{"formula": "Ag₅FCl₄", "sg": "#139", "case": "+3% (100) biaxial strain", "xc": "PET-OMAD-S (machine-learned potential)", "volume [Å³/atom]": 20.7}
{"formula": "WSiC₂", "sg": "#156", "case": "P3m1-type order, 12% pairs of dissimilar atoms", "xc": "PBEsol", "density of states within about 0.4 eV of the Fermi level [states/eV per atom]": 0.339, "energy relative to the P63mc order [meV/atom]": -134.9}
{"formula": "lonsdaleite (C)", "sg": "P63/mmc", "case": "-2% biaxial strain in the (0001) plane", "xc": "LCBOP (force field)", "remark": "without LO-TO splitting", "top optical phonon [cm-1]": 1334, "experimental value": "unstrained C (diamond, Fd-3m): highest zone-centre phonon = 1332 cm⁻¹ (single crystal, Raman)"}
{"formula": "HfCl4", "sg": "P2/c", "xc": "PBE+D3(BJ)", "calculated band gap [eV]": 3.97}
{"formula": "In₂AlAs₃", "sg": "#156", "xc": "r2SCAN", "calculated band gap [eV]": 0.69}
{"formula": "Pb₂Cd₂SnTe₅", "sg": "#160", "xc": "TPSS", "remark": "doubtful: it includes the strain energy of another functional's geometry", "energy of formation [eV/atom]": -0.34}
{"formula": "RbScTiO₄", "sg": "#107", "xc": "HSE06", "calculated band gap [eV]": 3.69}
{"formula": "ordered W₀.₅Mo₀.₅S₀.₅Se₁.₅", "sg": "#156", "xc": "PBE+D3(BJ)", "volume [Å³/atom]": 19.1}
{"formula": "Sc₃In₃AlN₇", "sg": "#8", "xc": "PW91", "remark": "doubtful: it includes the strain energy of another functional's geometry", "energy of formation [eV/atom]": -0.80}
{"formula": "NaInF₄", "sg": "#166", "xc": "SCAN", "calculated smallest direct gap [eV]": 5.143}
{"formula": "SnSi₂Ge₃", "sg": "#156", "case": "at 1 GPa", "xc": "r2SCAN", "remark": "doubtful: the gap is so narrow that the bands may be crossed or inverted", "calculated smallest direct gap [eV]": 0.143}
{"formula": "hcp zirconium", "xc": "PBEsol", "density of states within about 0.2 eV of the Fermi level [states/eV per atom]": 1.014}